[r2SCAN+rVV10//PBE0-D3(BJ)] gas-phase reaction Si(CH3)3(OCH(CH2N(CH3)2)(CH3)) → CH3N(CH3)CH2C(CH3)O + SiH(CH3)3 (remark: not checked against measurements): 298 K enthalpy of reaction = 162.0 kJ mol⁻¹
[r2SCAN+rVV10] Hf_Al substitutional defect at the 180° DW on (21-30) in wz-AlN, IDB* kinked at intervals of 2½ cells, wall step carried by those kinks, +2% equibiaxial strain normal to P, charge +1, areal defect density on the wall of 1 per 82 Å² (remark: not checked against measurements): activation energy for motion of an equal area of pristine domain wall = 0.835 eV
[ωB97X-D3(BJ)] transition state of the gas-phase reaction HfCp2Cl2 + SiH(OSiH3)3 → Hf(Si(OSiH3)3)CpCl2 + CpH, singlet path; second reactant: a molecular model of a hydride; surface modeled: silica: length of the breaking Hf–C bond = 2.58 Å, Mayer bond order of the scissile hafnium–carbon bond = 1.13, length of the breaking H–Si bond = 2.09 Å, Mayer bond order of the scissile hydrogen–silicon bond = 0.12, interatomic distance R(Hf-Si) of the incipient bond = 2.74 Å, Hf–Si Mayer bond order (forming bond) = 0.78
[ωB97X-D3(BJ)] gas-phase abstraction TS connecting the reactants ZrCl4 + SiCl3 to the products ZrCl3 + SiCl4, on the doublet surface: length of the breaking Zr–Cl bond = 2.49 Å, Mayer bond order of the scissile zirconium–chlorine bond = 0.67, interatomic distance R(Si-Cl) of the incipient bond = 2.47 Å, Si–Cl Mayer bond order (forming bond) = 0.52
[B3LYP-D4/C-PCM] the first intermediate in the aqueous cleavage of the Si-O bond of Si(OSiH3)2F-OSiH3 (a cluster model of SiO2) by HF with H3PO4, 3 further explicit waters, etchant at 1 mol/L, its parts already together, associative path; at this point: adduct: Si–O(leaving group) distance = 1.665 Å
[LC-ωPBE-D3(BJ)/SMD//B3LYP-D4] aqueous-phase Si–C scission by HF in the Si(CH2SiH3)(OH)2-CH2SiH3 cluster model of SiC or SiCO, 3 extra explicit H2O, [etchant] = 1 M, dissociative mechanism (remark: this method missed its lab check): Gibbs energy of activation at 25 °C taken as the largest increase from the reactants or any preceding minimum = 147.6 kJ mol⁻¹, log10(k_Eyring/s⁻¹) per bond at 25 °C with 1 mol/L etchant = -13.1
[HSE06 ΔSCF] SiO2 on the (0001) and (000-1) surfaces of 4H-SiC, Si atom (bonded to 1 O at 1.66 Å and 4 C at 1.87 to 2.01 Å; bonded to the added C; 0.3 Å into the 4H-SiC from the interface at the C face (000-1) of 4H-SiC) at interstitial C (charge -1; spin moment 1 μB; 2.2 Å into the 4H-SiC from the interface at the C face (000-1) of 4H-SiC) in a stack (remark: atoms' shifts narrowly missed their lab check; one small model of the interface; the mean of any spin-split line; the frozen core made Si's shifts 12% too large in test molecules): Si 2p core-level shift relative to the mean binding energy inside defect-free 4H-SiC = -0.27 eV
[rev-vdW-DF2//r2SCAN+rVV10] SiMe3Cl adsorbed on aminated monoclinic HfO2(001), with 3.8 bridging NH2 and 3.8 bridging OH per nm², coverage 0.95 per nm², reacted: split into SiC3H9 (on N) and Cl (on Hf), 1 Si-Cl bond opened (remark: not checked against measurements; the surface is metastable, as it has a lower form; other products may be lower): E_ads for reactive adsorption from the gas phase (negative if exothermic) = -0.88 eV
[harmonic transition-state theory on optB88-vdW//rev-vdW-DF2] elementary step cyclo[C(CH3)(SiI3)CHCHCHCH]* → cyclo[C(CH3)(SiI2)CHCHCHCH]* + I* on ScSi(010) (Sc/Si termination, lattice parameters c < a < b) (remark: the same calculation in rev-vdW-DF2 missed its lab check on barriers; a pose with a barely broken bond is lower; the program warned about an electronic state; it probably has a faster way to split; no saddle, as the path falls straight to the products; a reactant or product has no intact minimum): log10 of the reverse rate constant in s⁻¹ at 300 °C, per site at unit coverages = 2.6
[transition-state theory with Eckart tunneling on ωB97M-V//ωB97X-D3(BJ)] CuI + SiH2Cl2 → Cu(SiH2Cl)ClI (gas phase, oxidative addition) (remark: this method missed its lab check on rates; needs a change of spin, so may be far slower; may be far slower at low pressure; a path in another spin may be far faster): common logarithm of the limiting high-pressure second-order rate constant in cm³/(molecule·s) at 100 °C via the triplet pathway = -43.9, common logarithm of the limiting high-pressure second-order rate constant in cm³/(molecule·s) at 200 °C via the triplet pathway = -37.3, common logarithm of the limiting high-pressure second-order rate constant in cm³/(molecule·s) at 300 °C via the triplet pathway = -33.0, common logarithm of the limiting high-pressure second-order rate constant in cm³/(molecule·s) at 400 °C via the triplet pathway = -29.9
[r2SCAN+rVV10] trilayer with MoS2 outer layers, a WS2 middle layer and an AbA BaB AbA arrangement, sites labeled bottom to top, uppercase for anions and lowercase for cations, strained to the same lattice parameter (remark: not checked against measurements): interlayer distance between the facing atomic planes of layers 1 and 2 from the bottom = 3.124 Å, interlayer distance between the facing atomic planes of layers 2 and 3 from the bottom = 3.124 Å
[LC-ωPBE-D3(BJ)/SMD//B3LYP-D4] the aqueous cleavage of the Ge-O bond of GeF3-OSiH3 (a cluster model of SiGe's oxide) by water, 3 further explicit waters, in pure water, associative path (remark: this method missed its lab check): Gibbs energy of activation at 25 °C taken as the largest increase from the reactants or any preceding minimum = 50.3 kJ mol⁻¹, base-10 logarithm of the per-bond Eyring rate (s⁻¹) in neat water at 25 °C = 4.0